Calculated properties

Within RPBE, monoclinic ordered Mg<sub>0.5</sub>Zn<sub>0.5</sub>O (space group Cm, #8) (Cm order with 56% unlike pairs) is found to have a formation energy of -2.0 eV per atom. As measured, Mg3P2 (cubic, Ia-3) has a formation enthalpy of -466 kJ/mol. Within r2SCAN, trigonal Mg<sub>3</sub>P<sub>2</sub> (space group P-3m1, #164) is found to have a formation energy of -0.8 eV per atom. As measured, SnCdP2 (I-42d) has a formation enthalpy of -89.8 kJ/mol. rhombohedral SnCdP<sub>2</sub> (space group R3m, #160) was studied in PET-OMAD-S (machine-learned potential), where its formation energy equals 0.0 eV per atom. trigonal ordered SnSe<sub>0.5</sub>Te<sub>1.5</sub> (space group P3m1, #156) was studied in LAK (remark: doubtful: it includes the strain energy of another functional's geometry), where its formation energy equals 0.1 eV per atom. Within WC, trigonal NbTaTiC<sub>3</sub> (space group P-3m1, #164) (P-3m1 order with 0% unlike pairs) (remark: doubtful: it includes the strain energy of another functional's geometry) is found to have a formation energy of -0.8 eV per atom. orthorhombic GeTaCSn (space group Pmm2, #25) was studied in r2SCAN, where its formation energy equals 0.5 eV per atom. Within LDA, BaAl2ZrO6 (space group R32) is found to have a formation energy of -3.3 eV per atom. tetragonal Sb<sub>2</sub>AlP<sub>2</sub>As (space group I-4m2, #119) was studied in r2SCAN (remark: doubtful: it includes the strain energy of another functional's geometry), where its formation energy equals 0.1 eV per atom.